Calculated properties

Formula; Symmetry; Functional; Magnetic moment [μB per atom]
monoclinic VPtTe4; P2/m, #10; LDA; 0.3